First-principles data

clean (100) surface of TiN, reaction TiBr4 → TiBr3* + Br*, 1.16 nm² surface unit cell by rev-vdW-DF2//r²SCAN+rVV10 (remark: r2SCAN+rVV10 missed its lab check on barriers; its electronic state is in doubt) => activation barrier from the adsorbed state 0.99 eV, transition-state energy relative to the separated reactants -2.80 eV
hydroxylated m-HfO₂(1̄11) (2.3 terminal OH/nm², 2.3 bridging OH/nm²), reaction RuCp2 → Ru(C5H5)* + C5H5* (RuCp2 = bis(cyclopentadienyl)ruthenium), 1.31 nm² surface unit cell by optB88-vdW//r²SCAN+rVV10 (remark: r2SCAN+rVV10 missed its lab check on barriers; the adsorbed and transition states count from slightly different forms of the surface) => activation barrier from the adsorbed state 1.95 eV